scalar-relativistic ωB97M-V predicts that an isolated neutral B–Bi atom pair (lowest-energy state found, zero impact parameter, as a function of c.m. collision energy) (remark: not checked against measurements; lacks spin-orbit coupling, which matters here) has a classical turning point at 1 eV of 1.658 Å, a classical turning point at 3 eV of 1.557 Å, a classical turning point at 10 eV of 1.376 Å, a classical turning point at 30 eV of 1.151 Å and a classical turning point at 100 eV of 0.881 Å.
scalar-relativistic CCSD(T) predicts that an isolated neutral Sc–W atom pair (lowest-energy state found, zero impact parameter, as a function of c.m. collision energy) (remark: not checked against measurements; lacks spin-orbit coupling, which matters here; less sure, as one determinant describes the pair poorly) has a classical turning point at 1 eV of 1.743 Å and a classical turning point at 3 eV of 1.657 Å.
scalar-relativistic CCSD(T) predicts that an isolated pair of neutral Br and Re atoms (lowest electronic state found, head-on collision, by centre-of-mass energy) (remark: not checked against measurements) has a classical turning point at 300 eV of 0.925 Å, a classical turning point at 1000 eV of 0.682 Å and a classical turning point at 3000 eV of 0.505 Å.
scalar-relativistic MP2 predicts that an isolated neutral Te–Hf atom pair (lowest-energy state found, zero impact parameter, as a function of c.m. collision energy) (remark: not checked against measurements; lacks spin-orbit coupling, which matters here) has a classical turning point at 1 eV of 1.956 Å, a classical turning point at 3 eV of 1.897 Å, a classical turning point at 10 eV of 1.757 Å, a classical turning point at 30 eV of 1.545 Å and a classical turning point at 100 eV of 1.252 Å.
scalar-relativistic Hartree-Fock gives an isolated neutral Na–Ar atom pair (lowest-energy state found, zero impact parameter, as a function of c.m. collision energy) (remark: not checked against measurements) a classical turning point at 1000 eV of 0.3943 Å and a classical turning point at 3000 eV of 0.2388 Å.
scalar-relativistic ωB97M-V predicts that an isolated neutral Rh–Ag atom pair (lowest-energy state found, zero impact parameter, as a function of c.m. collision energy) (remark: not checked against measurements) has a classical turning point at 1000 eV of 0.699 Å and a classical turning point at 3000 eV of 0.502 Å.
scalar-relativistic ωB97M-V gives an isolated neutral Na–Mn atom pair (lowest-energy state found, zero impact parameter, as a function of c.m. collision energy) (remark: not checked against measurements) a classical turning point at 1 eV of 2.278 Å, a classical turning point at 3 eV of 1.833 Å, a classical turning point at 10 eV of 1.436 Å, a classical turning point at 30 eV of 1.148 Å, a classical turning point at 100 eV of 0.862 Å and a classical turning point at 300 eV of 0.612 Å.
scalar-relativistic MP2 gives an isolated neutral Co–As atom pair (lowest-energy state found, zero impact parameter, as a function of c.m. collision energy) (remark: not checked against measurements; less sure, as one determinant describes the pair poorly) a classical turning point at 100 eV of 0.991 Å.
scalar-relativistic CCSD(T) predicts that an isolated pair of neutral V and Pb atoms (lowest electronic state found, head-on collision, by centre-of-mass energy) (remark: not checked against measurements) has a classical turning point at 300 eV of 0.895 Å, a classical turning point at 1000 eV of 0.655 Å and a classical turning point at 3000 eV of 0.4686 Å.
scalar-relativistic LDA gives an isolated neutral Co–Ge atom pair (lowest-energy state found, zero impact parameter, as a function of c.m. collision energy) (remark: not checked against measurements) a classical turning point at 1 eV of 1.573 Å, a classical turning point at 3 eV of 1.516 Å, a classical turning point at 10 eV of 1.385 Å, a classical turning point at 30 eV of 1.207 Å, a classical turning point at 100 eV of 0.985 Å and a classical turning point at 300 eV of 0.771 Å.
scalar-relativistic MP2 predicts that an isolated neutral Se–W atom pair (lowest-energy state found, zero impact parameter, as a function of c.m. collision energy) (remark: not checked against measurements; lacks spin-orbit coupling, which matters here) has a classical turning point at 1 eV of 1.746 Å, a classical turning point at 3 eV of 1.694 Å, a classical turning point at 10 eV of 1.574 Å, a classical turning point at 30 eV of 1.397 Å, a classical turning point at 100 eV of 1.144 Å and a classical turning point at 300 eV of 0.905 Å.
scalar-relativistic Hartree-Fock predicts that an isolated neutral P–Cr atom pair (lowest-energy state found, zero impact parameter, as a function of c.m. collision energy) (remark: not checked against measurements) has a classical turning point at 1 eV of 1.973 Å, a classical turning point at 3 eV of 1.784 Å, a classical turning point at 10 eV of 1.502 Å, a classical turning point at 30 eV of 1.199 Å, a classical turning point at 100 eV of 0.918 Å and a classical turning point at 300 eV of 0.691 Å.